| Crystal | Symmetry | System | Theory | Remark | Result |
|---|---|---|---|---|---|
| clean Ru(0001) | - | reaction Ru(EtCp)(dmpd) → C14H19Ru* + H* (by C-H scission; Ru(EtCp)(dmpd) = (2,4-dimethylpentadienyl)(ethylcyclopentadienyl)ruthenium) at a full inhibitor layer of butylphosphonic acid (bound by BuPO3H2 → PC4H10O3* + ½ H2; 5.7 per nm²), slab cell with a surface area of 1.57 nm² | r2SCAN+rVV10 | not checked against measurements; a surface atom is drawn up, over an unknown barrier; from a constrained structure, not a true saddle; the reference layer relaxed to a lower form | transition-state energy relative to the separated reactants 7.43 eV; barrier height measured from the adsorbed state 8.03 eV; inhibitor-induced shift in transition-state energy (inhibited minus uninhibited surface, each at its best site) 9.08 eV |
| alpha-Al2O3 | R-3c | Co on Al's site, in its lowest form at each charge | DD-r2SCAN | the supercell may bias an open shell's anisotropy; not checked against measurements | lowest eigenvalue of the elastic dipole tensor in charge state -1, with the Fermi level at the VBM (positive for lattice expansion) 3.3 eV; median eigenvalue of P_ij for q = -1 and E_F = E_v (positive = lattice expansion) 13.7 eV; elastic dipole tensor, max. principal value (q = -1, E_F at VBM, > 0 for expansion) 13.7 eV |
| isolated slab with 3 metal-atom layers built from bulk non-polar Pbcn Hf0.5Zr0.5O2 in the (011) orientation | - | indexing cell: 4.9 × 5.7 × 5.2 Å, cation order: alternating Hf/Zr planes, adsorbates: none | one-shot HSE06 on r2SCAN+rVV10 orbitals and geometries | not checked against measurements | polymorph energy of the bulk from which the slab was cut, measured from the monoclinic (P21/c) bulk 82.2 meV per cation |
| clean (001) surface of C54-type TiSi2 | - | reaction MoO2Br2 → MoO2* + Br* + Br* (in which further bonds part too), slab cell with a surface area of 1.57 nm² | r2SCAN+rVV10 | not checked against measurements; other bonds change too; the slab has a lower form | reaction energy from the separated reactants to the adsorbed products -6.38 eV |
| electron-impact fragmentation of BOCl2 gas into the cation BCl2⁺ and the atomic anion O⁻ | - | - | PBE0-D3(BJ)//ωB97X-D3(BJ) | not checked against measurements | 0 K thermochemical limit for the reaction 11.85 eV |
| H–Si(110) (every top-layer Si singly H-terminated) | - | reaction Si-H* + PH3 → Si-PH2* + H2, 1.25 nm² supercell, gas pressure 10 Pa | transition-state theory on optB88-vdW//r2SCAN+rVV10 | r2SCAN+rVV10 missed its lab check on sticking probabilities; with estimated vibrations | log10 of the net rate per site in s⁻¹ at 150 °C, ignoring competing reactions -21.2; log10 of the net rate per site in s⁻¹ at 250 °C, ignoring competing reactions -16.8; log10 of the net rate per site in s⁻¹ at 350 °C, ignoring competing reactions -13.8; log10 of the net rate per site in s⁻¹ at 450 °C, ignoring competing reactions -11.5 |
| [Al(C2O4)(OH)(H2O)3]⁰(aq) | - | octahedral, singlet, ligand bound by 2 carboxyl O; ligand, in any protonation state: oxalate | ωB97M-V/SMD//B3LYP-D4 with no outer waters | - | lowest Wiberg bond index (WBI) among the Al–carboxyl O bonds 0.39; largest Wiberg bond index between Al and a carboxyl O of the ligand 0.40; Wiberg index W_Al–OH 0.59; smallest Al–O(water) Wiberg bond index (WBI) 0.32; highest Wiberg bond index (WBI) between Al and a coordinated water molecule 0.33 |
| the aqueous cleavage of the Ga-O bond of Ga(OH)F(H2O)-OGa(OH)2(H2O) (a cluster model of Ga2O3) by HF | - | 3 further explicit waters, etchant at 1 mol/L, a path on which the metal first binds the new group | r2SCAN-D4/SMD//B3LYP-D4 | this method missed its lab check; includes the metal's uptake of water; the metal may hold too few waters; forms with a further bridge, which can be much lower, were left out | G(reactant complex) − G(separated reactants) at 25 °C -12.3 kJ mol⁻¹; Gibbs free energy of the first transition state (Ga-F bond formation and 2 H transfers) relative to the separated reactants at 25 °C 1.9 kJ mol⁻¹; relative free energy of the pre-cleavage intermediate carrying a new non-aqua ligand on the metal (25 °C, sum of isolated reactants set to zero) -49.3 kJ mol⁻¹; Gibbs energy at 25 °C of the second transition state, where the gallium–oxygen bond breaks, referenced to infinitely separated reactants -13.6 kJ mol⁻¹; G(product complex) − G(separated reactants) at 25 °C -25.8 kJ mol⁻¹ |
| amorphous SiO2 with 4.1 OH per nm² | - | etch step (*O)3Si(OH) + HF(g) + HF(g) → (*O)2SiF(OH) + *OH + HF(g) (HF breaking the Si-O back bond, with a second HF as the proton's relay), at a site where one Si atom starts bonded to O at 1.60, O at 1.63, O at 1.64, O at 1.64 Å, 1.45 nm² cell | rev-vdW-DF2//r2SCAN+rVV10 | not checked against measurements; one patch of a glass that a learned potential made; one site of one small amorphous model; the surface is metastable, as it has a lower form | ΔE_co-ads of the two molecules prior to reaction (negative means binding) -0.92 eV; overall reaction energy, separated reactants to separated products -0.92 eV; E_rxn at the best site found, isolated reactants to isolated products -1.55 eV; energy change from the separated reactants to the products as adsorbed, desorption not included -1.13 eV |
| an isolated pair of neutral Ar and Os atoms | - | lowest electronic state found, relative to the separate atoms | scalar-relativistic Hartree-Fock | not checked against measurements; lacks spin-orbit coupling, which matters here | energy relative to the separated atoms at R = 2.8 Å 0.599 eV; energy relative to the separated atoms at R = 3 Å 0.394 eV; energy relative to the separated atoms at R = 3.25 Å 0.229 eV |
| α-GeTe | R3m | Hf on Ge's site | HSE06 + a hydrogenic model with r2SCAN's band mass | spin-orbit coupling matters here, and is left out; less sure for a partly filled d or f shell; this method missed its lab check | (+2/+1) thermodynamic transition level above the valence band edge 0.73 eV; (+2/+1) thermodynamic transition level below the conduction band edge 0.00 eV; (+1/0) thermodynamic transition level above the valence band edge 0.73 eV; (+1/0) thermodynamic transition level below the conduction band edge 0.00 eV |
| HI adsorbate on Ir(111) | - | - | detailed balance with unit sticking on r2SCAN+rVV10//rev-vdW-DF2 | the same calculation in rev-vdW-DF2 missed its lab check on binding energies; some starts fell apart, so it may be short-lived | lg(k_des/s⁻¹) at T = 200 °C 5.9; lg(k_des/s⁻¹) at T = 300 °C 7.3; lg(k_des/s⁻¹) at T = 400 °C 8.3 |